Simulation summary

Sc8C2N2Se3S (space group C2/m), -1.5% equibiaxial strain in (001) / r2SCAN / longest N–neighbour distance in the first coordination sphere: 2.334 Å / lattice strain perpendicular to the (001) planes: 0.808 %